Calculated properties

| Compound | System | Method | Remark | Result |
|---|---|---|---|---|
| a free-standing (112) film of 8 cation layers cut from tetragonal (P42/nmc) HfO2 | indexed on a 3.6 × 3.6 × 5.2 Å cell, with 1 × (O replaced by NH) on each face per 36 Å² cell | r2SCAN+rVV10 | not checked against measurements; the bare film is only metastable; it may have no barrier to the lower form; only metastable | E_sub per O replaced by NH (referenced to the clean slab, NH₃ consumed, H₂O formed, negative if favored) 0.739 eV |
| unsupported 6-cation-layer (001) slab cleaved from ferroelectric o-ZrO₂ (Pca21) | polar axis along c, 1×2 cell, F⁻ adsorption on the positive face and F-for-O substitution on the negative face, 3 of each per 53 Å² cell | HSE06 on r2SCAN+rVV10 geometries | not checked against measurements; includes the effect of the field from its faces' net charge; it may have no barrier to the lower form; rough, as the bare film leaves this phase; only metastable | energy of reaction of HF with the clean slab to give surface charges and H₂O, per charge pair (negative if downhill) -1.995 eV |
| nonpolar o-phase (Pbcn) Hf₀.₅Zr₀.₅O₂ (100) film with 6 layers of metal ions and vacuum on both sides | Miller indices referred to a 4.9 × 5.7 × 5.2 Å cell, alternating Hf and Zr planes, 2 H₂O adsorbed per 30 Å² cell on each surface | r2SCAN+rVV10 | this method missed its lab check; the bare film is only metastable | energy of adsorption on the initially bare film, per H₂O (negative when energetically favoured) -2.108 eV |